Calculated properties

Formula	Space group	Case	Theory	Remark	Result	observed
BiSbTe3	P2/m	atomically thin sheet, 2 layers	LDA	-	calculated smallest direct gap 0.494 eV	-
ordered CdCl1.5Br0.5	P3m1	oxygen dopant on a bromine site, 1 in 4	LDA	doubtful: it includes the strain energy of another functional's geometry	substitution energy 1.86 eV	-
ordered Be5Hf0.5Zr0.5	P6/mmm	-	GGA-PBE	-	volume 10.3 Å³/atom	-
TaP (tantalum phosphide)	P-6m2	tellurium dopant on a phosphorus site, under -1.2% of biaxial strain in the (0001) plane, 5.56% Te	GGA-PBEsol	doubtful: the k-mesh, or the interpolation on it, may be too coarse	density of states within about 0.4 eV of the Fermi level 0.168 states/eV per atom	-
VMo3Te8	Pm	bromine dopant on a tellurium site (site 4 of 8), 1 in 16	r²SCAN	doubtful: it includes the strain energy of another functional's geometry	substitution energy -0.45 eV	-
MoGe2 (molybdenum digermanide)	-	(001)-cut slab, about 12 Å thick, with Al for the outermost Ge	GGA-PBEsol	-	density of states within about 0.2 eV of the Fermi level 0.773 states/eV per atom	-
Fe2O3	R-3c	-	LDA	-	net magnetic moment 0.40 μB/atom	saturation moment per atom 0.002 μB (α (hematite), in a saturating field, along perpendicular to [111], weak ferromagnetic moment of canted antiferromagnet)
(100) ordered AlP0.4As0.6 surface	I-4m2	4.0 Å film	GGA-PBEsol	-	surface energy 0.72 J/m2	-
ordered Mg0.5Cd0.25Zn0.25O	Cm	-	r²SCAN	-	mean electron effective mass 0.26 m_e	-
AlSe (aluminum monoselenide)	C2/m	atomically thin sheet, 4 layers	optB88-vdW	-	electron affinity 3.54 eV	-
SiTe2 (silicon ditelluride)	-	neutral vacancy on the silicon sublattice in a sheet, 36-atom cell, Te-rich	GGA-PBE	doubtful	formation energy 1.52 eV	-
NbMoCr2N2	P4mm	-	GGA-PBE	-	bulk modulus 290 GPa	-
(010) Li2VO3 surface	Cc	4.2 Å film	GGA-PBE	-	net magnetic moment 0.17 μB/atom	-
B20 RhSn	-	-	GGA-PBEsol	-	lattice constant a 5.127 Å; density 10.92 g/cm³; mean distance to the nearest neighbour 2.685 Å; shortest distance between two atoms 2.685 Å	a = 5.12 Å (FeSi type (B20))
(11-20) AuAg surface	R-3m	8.8 Å film	GGA-PBE	-	mean distance to the nearest neighbour 2.853 Å; distance between the film's outermost nuclei 7.248 Å; shortest distance between two atoms 2.815 Å	-
ordered Zr0.5Ti0.5Si	Pmn21	-	RPBE	-	density of states within about 0.4 eV of the Fermi level 0.365 states/eV per atom	-
InGaBAs3	P3m1	(11-20) surface, 5.9 Å film	PET-MAD-S 1.6 (machine-learned potential)	-	surface energy 0.49 J/m2	-
1T-HfS2	P-3m1	neutral H interstitial, 27-atom cell, S-rich	PBE+D3(BJ)	-	formation energy 0.76 eV	-
Sn3SeTe2	P-3m1	-	GGA-PBEsol	-	lattice constant a 4.365 Å; lattice constant c 10.69 Å; density 6.503 g/cm³; mean distance to the nearest neighbour 3.064 Å; shortest distance between two atoms 2.995 Å	-
(001) TaSTe surface	I-4m2	10.4 Å film	r²SCAN	-	work function 4.82 eV	-
WTiSi2	P-6m2	-	PET-OMAD-S (machine-learned potential)	-	volume 14.6 Å³/atom	-
PtNiSi2	Pmc21	-	GGA-PBE	-	formation energy -0.59 eV/atom	-
Cr3Si-type trimolybdenum silicide	-	bismuth dopant on a silicon site, 1 in 8	GGA-PBE	-	lattice constant a 4.941 Å; mean distance from the doped site to its 12 nearest neighbours 2.859 Å; change in volume per atom 2.425 %	-
(11-20) ordered Hg0.5Zn0.5Te surface	P3m1	6.8 Å film	GGA-PBE	-	ionization energy 5.34 eV	-